Simulation summary

When the gas-phase bond fission of ZrO(OH)2 yielding Zr(OH)2 + O is calculated with CCSD(T)//ωB97X-D3(BJ) (remark: not checked against measurements; a ground state's spin is unsure), the bond dissociation energy at 0 K is 7.60 eV.

We ran PBE0-D3(BJ)//ωB97X-D3(BJ) on the gas-phase bond fission of Si(SiH3)F3 yielding Si(SiH3)F2 + F (remark: not checked against measurements) and found that its bond dissociation energy at 0 K is 6.57 eV.

We ran B2GP-PLYP-D3(BJ)//ωB97X-D3(BJ) on the gas-phase dissociation MoH2Cl3 → MoH2Cl2 + Cl (remark: not checked against measurements) and found that its bond dissociation energy at 0 K is 3.35 eV.

When gas-phase RuCl3(NH2) fragmentation yielding RuCl3 and NH2 is calculated with ωB97M-V//ωB97X-D3(BJ) (remark: not checked against measurements), the bond dissociation energy at 0 K is 2.46 eV.

We ran ωB97M-V//ωB97X-D3(BJ) on the gas-phase dissociation disilazane → NSi2H6 + H (remark: not checked against measurements) and found that its bond dissociation energy at 0 K is 4.66 eV.

We ran PBE0-D3(BJ)//ωB97X-D3(BJ) on the gas-phase dissociation GeCl2(py) → GeCl2 + pyridine (py: pyridine) (remark: not checked against measurements) and found that its bond dissociation energy at 0 K is 1.01 eV.

We ran r2SCAN-D4//ωB97X-D3(BJ) on the gas-phase dissociation IrCp(CO)(OH2) → Ir(CO)(OH2) + Cp (remark: not checked against measurements) and found that its bond dissociation energy at 0 K is 2.76 eV.

We ran ωB97M-V//ωB97X-D3(BJ) on the gas-phase dissociation GaMe2Et → GaMeEt + CH3 (remark: not checked against measurements) and found that its bond dissociation energy at 0 K is 3.22 eV.

We ran B2GP-PLYP-D3(BJ)//ωB97X-D3(BJ) on the gas-phase bond fission of SiOI2 yielding SiOI + I (remark: not checked against measurements) and found that its bond dissociation energy at 0 K is 2.70 eV.

We ran r2SCAN-D4//ωB97X-D3(BJ) on the gas-phase dissociation Ta(NtBu)F → Ta(NtBu) + F (remark: not checked against measurements) and found that its bond dissociation energy at 0 K is 6.40 eV.

We ran B2GP-PLYP-D3(BJ)//ωB97X-D3(BJ) on the gas-phase dissociation CoH(chd) → CoH + chd (chd: 1,3-cyclohexadiene) (remark: not checked against measurements; spin-contaminated; an electronic state is unsure) and found that its bond dissociation energy at 0 K is 1.83 eV.

We ran r2SCAN-D4//ωB97X-D3(BJ) on the gas-phase dissociation RhH(chd) → RhH + chd (chd: 1,3-cyclohexadiene) (remark: not checked against measurements) and found that its bond dissociation energy at 0 K is 2.35 eV.

When the gas-phase bond fission of ZnCl(O2CH) yielding Zn(O2CH) + Cl is calculated with PBE0-D3(BJ)//ωB97X-D3(BJ) (remark: not checked against measurements), the bond dissociation energy at 0 K is 4.33 eV.

We ran PBE0-D3(BJ)//ωB97X-D3(BJ) on the gas-phase bond fission of Nb(O)H yielding NbO + H (remark: not checked against measurements) and found that its bond dissociation energy at 0 K is 2.58 eV.

When the gas-phase dissociation Co(CO)(NO)(NCMe) → Co(NO)(NCMe) + CO (NCMe: acetonitrile) is calculated with B2GP-PLYP-D3(BJ)//ωB97X-D3(BJ) (remark: not checked against measurements), the bond dissociation energy at 0 K is 1.76 eV.

When the gas-phase dissociation ZrCpH3 → ZrCpH2 + H is calculated with r2SCAN-D4//ωB97X-D3(BJ) (remark: not checked against measurements), the bond dissociation energy at 0 K is 3.02 eV.

We ran PBE0-D3(BJ)//ωB97X-D3(BJ) on the gas-phase dissociation GeMe(OMe)3 → GeMe(OMe)2 + OCH3 (remark: not checked against measurements) and found that its bond dissociation energy at 0 K is 3.72 eV.

We ran PBE0-D3(BJ)//ωB97X-D3(BJ) on the gas-phase dissociation SiMe3(NEtMe) → SiMe2(NEtMe) + CH3 (remark: not checked against measurements) and found that its bond dissociation energy at 0 K is 3.70 eV.

When gas-phase SeCl homolysis to Se and Cl is calculated with PBE0-D3(BJ)//ωB97X-D3(BJ) (remark: not checked against measurements), the bond dissociation energy at 0 K is 2.82 eV.

We ran PBE0-D3(BJ)//ωB97X-D3(BJ) on the gas-phase bond fission of SnF4(PH3) yielding SnF3(PH3) + F (remark: not checked against measurements) and found that its bond dissociation energy at 0 K is 4.53 eV.

When the gas-phase dissociation FeCpMe(CO) → FeCp(CO) + CH3 is calculated with r2SCAN-D4//ωB97X-D3(BJ) (remark: not checked against measurements), the bond dissociation energy at 0 K is 1.87 eV.

When the gas-phase dissociation AsF5 → AsF4 + F is calculated with B2GP-PLYP-D3(BJ)//ωB97X-D3(BJ) (remark: not checked against measurements), the bond dissociation energy at 0 K is 4.28 eV.

We ran ωB97M-V//ωB97X-D3(BJ) on the gas-phase dissociation Ru(chd)(CO)3 → Ru(chd)(CO)2 + CO (chd: 1,3-cyclohexadiene) (remark: not checked against measurements) and found that its bond dissociation energy at 0 K is 1.62 eV.

When the gas-phase dissociation CuCp(thf) → Cu(thf) + Cp (thf: tetrahydrofuran) is calculated with B2GP-PLYP-D3(BJ)//ωB97X-D3(BJ) (remark: not checked against measurements), the bond dissociation energy at 0 K is 3.23 eV.